formula & space group & case & functional & remark & result \\
\hline
amorphous InGaZnO4 of low density (5.53 g/cm³) & - & In atom (neighbours O at 2.06, 2.09, 2.28, 2.37 and 2.39 Å; H at 1.91 Å; nearest metal Zn at 3.15 Å; 1.91 Å from the defect) at an O vacancy holding one H (charge +1; as H on metal; the missing O was bonded to 2 In and 1 Zn; nearest metals In at 2.1 Å, In at 2.1 Å, Zn at 2.7 Å, Zn at 3.6 Å and Zn at 3.6 Å) & r2SCAN meta-GGA & not checked against measurements; a learned potential made the glass; without the cell's charged background, about 0.2 eV higher per unit of positive charge; with the core hole its sign may differ & initial-state chemical shift of the In 1s binding energy from its mean in the defect-free film 0.40 eV; In 1s binding energy shift without final-state effects, relative to the same atom in the absence of the defect 0.54 eV \\
bare Cu(111) & - & F atom (bonded to Mo, and to Cu of the surface; one of 3 alike) of intact adsorbed MoF6, coverage 1.14 per nm² & RPBE ΔSCF on r2SCAN+rVV10 geometries & not checked against measurements & F 1s XPS chemical shift referenced to F bonded to Mo in the free MoF$_{6}$ molecule after addition of the adsorbate-free surface's work function -4.62 eV \\
the aqueous cleavage of the Si-O bond of SiF3-OSiH3 (a cluster model of SiO2) by HF2⁻ & - & 3 further explicit waters, etchant at 1 mol/L, associative path & LC-ωPBE-D3(BJ)/SMD//B3LYP-D4 & this method missed its lab check; rough, as its top isn't a saddle & Gibbs free energy barrier at 25 °C (largest rise from the reactants or any preceding minimum) 30.7 kJ mol⁻¹; log10 k (Eyring, per bond, k in s⁻¹, 25 °C, 1 M etchant) 7.4 \\
4H-SiC & P63mc & B on C's site, 4H polytype, charge 0, spin 1/2, on the quasi-cubic site of C, about C1 symmetry, nucleus: B with 4 Si at 1.92 to 1.99 Å, part of the defect and with the most spin & r2SCAN on HSE06 geometries & - & ¹¹B nuclear quadrupole coupling eQV_zz/h 1.77 MHz; spin density integrated over the atom's Voronoi cell 0.294 electrons \\